DFT results

1. cubic LaAuCu$_{4}$ (F$\bar{4}$3m, cubic), cadmium at the gold position, 1/4 substitution: PET-OMat-S (machine-learned potential) substitutional energy 0.5 eV
2. triclinic Hg$_{6}$SSe$_{5}$ (P1, triclinic), bromine at the selenium position (site 5 of 5), 1/10 substitution: BEEF-vdW (remark: doubtful: it includes the strain energy of another functional's geometry) substitutional energy -0.5 eV
3. rhombohedral Ba$_{4}$IrO$_{6}$ (R$\bar{3}$c, rhombohedral), platinum at the iridium position, 1/4 substitution: PBEsol substitutional energy 0.2 eV
4. orthorhombic Ba$_{2}$Pt$_{3}$Ga (Pmm2, orthorhombic), silicon at the gallium position, 1/4 substitution: HSE06 substitutional energy -0.3 eV
5. cubic AlN (F$\bar{4}$3m, cubic), nickel at the aluminum position, 1/27 substitution: r²SCAN+rVV10 substitutional energy 5.0 eV
6. fluorite-type CoSi$_{2}$ (Fm$\bar{3}$m, cubic), molybdenum at the cobalt position, 1/8 substitution: HSE06 substitutional energy 1.5 eV
7. ZrCuGe (Pnma), Hf substituting for Zr, 1 in 8: vdW-DF2 (remark: doubtful: it includes the strain energy of another functional's geometry) substitutional energy 0.4 eV
8. triclinic BaCuBiTe$_{3}$ (P$\bar{1}$, triclinic), lead at the bismuth position, 1/6 substitution: HSE06 (remark: doubtful: it includes the strain energy of another functional's geometry) substitutional energy 0.0 eV
9. Ruddlesden-Popper Ba$_{2}$ZrO$_{4}$, strontium at the barium position, 1/10 substitution: r²SCAN+D3(BJ) substitutional energy 0.1 eV
10. rhombohedral Zr$_{6}$NO (R32, rhombohedral), sulfur at the oxygen position, 1/4 substitution: LDA (remark: doubtful: it includes the strain energy of another functional's geometry) substitutional energy 2.9 eV
11. monoclinic MgZnGa$_{4}$O$_{8}$ (C2/m, monoclinic), silicon at the gallium position (4-fold site), 1/8 substitution: r²SCAN+D4 substitutional energy 0.1 eV
12. Heusler TiCu$_{2}$Al, zinc at the aluminum position, 1/8 substitution: r²SCAN substitutional energy 0.4 eV
13. cubic perovskite BaSnO$_{3}$, selenium at the tin position, 1/8 substitution: r²SCAN+D3(BJ) substitutional energy 4.5 eV
14. triclinic BaCuSbSe$_{3}$ (P$\bar{1}$, triclinic), tin at the antimony position, 1/6 substitution: r²SCAN substitutional energy -0.3 eV
15. hexagonal Mg$_{2}$PdGa$_{3}$ (P6$_{3}$/mmc, hexagonal), aluminum at the gallium position, 1/18 substitution: r²SCAN substitutional energy -0.2 eV
16. tetragonal In$_{4}$PAs$_{2}$Sb (I$\bar{4}$, tetragonal), nitrogen at the arsenic position (site 2 of 2), 1/8 substitution: r²SCAN+SOC (remark: doubtful: it includes the strain energy of another functional's geometry) substitutional energy 1.9 eV
17. tetragonal ZrCuGe$_{2}$ (P4/nmm, tetragonal), palladium at the copper position, 1/8 substitution: SevenNet-0 (machine-learned potential) substitutional energy -0.8 eV
18. scheelite HfGeO$_{4}$, tungsten at the germanium position, 1/4 substitution: optB86b-vdW (remark: doubtful: it includes the strain energy of another functional's geometry) substitutional energy 1.0 eV
19. Ir3Zn7 (P-1), Ni substituting for Zn (site 4 of 4), 1 in 21: HSE06 substitutional energy 0.0 eV
20. Mo3Ir (Pm-3n), Fe substituting for Ir, 1 in 8: r²SCAN substitutional energy 0.5 eV
21. Hf5S8 (R-3m), Br substituting for S (3-fold site), 1 in 16: r²SCAN substitutional energy 0.8 eV
22. hexagonal Zr$_{2}$MoB$_{6}$ (P6/mmm, hexagonal), scandium at the zirconium position, 1/12 substitution: r²SCAN (remark: doubtful: it includes the strain energy of another functional's geometry) substitutional energy -0.3 eV
23. monoclinic Zr$_{3}$Ir$_{2}$NiZnAl$_{2}$ (Cm, monoclinic), titanium at the zirconium position (site 1 of 2), 1/9 substitution: HSE06 substitutional energy 0.5 eV
24. 9R-BaRuO3 (R-3m), Sr substituting for Ba (site 2 of 2), 1 in 6: PBEsol substitutional energy 0.3 eV
25. monoclinic Cd$_{2}$SeTe (Cm, monoclinic), indium at the cadmium position (site 3 of 4), 1/16 substitution: PBEsol substitutional energy 0.7 eV
26. trigonal Sc$_{2}$C (P$\bar{3}$m1, trigonal), iron at the scandium position, 1/18 substitution: r²SCAN (remark: doubtful: the cells may be in different spin or electronic states, so their differences needn't come from the stated change) substitutional energy 1.4 eV
27. Al1 Ge1 La1 O5 (C2/c), N dopant on an O site (3-fold site), 1 out of 20: r²SCAN+D3(BJ) substitutional energy 5.5 eV
28. monoclinic Sn$_{4}$Ge$_{4}$S$_{3}$Se$_{5}$ (Pm, monoclinic), antimony at the selenium position (site 4 of 5), 1/10 substitution: r²SCAN+rVV10 substitutional energy 1.8 eV
29. cubic Mn$_{3}$GeC (Pm$\bar{3}$m, cubic), zinc at the germanium position, 1/7 substitution: PBEsol substitutional energy 0.4 eV
30. monoclinic LaAu$_{7}$Zn$_{5}$ (C2, monoclinic), indium at the gold position (next to 9 Au, 1 La and 4 Zn), 1/14 substitution: PET-OMat-S (machine-learned potential) (remark: doubtful) substitutional energy 0.0 eV
31. SrNi2Al9 (P6/mmm), Cu substituting for Ni, 1 in 12: r²SCAN substitutional energy 1.6 eV
32. Ag4CdGe2S7 (Cc), Cl substituting for S (site 6 of 7), 1 in 14: HSE06 substitutional energy 0.3 eV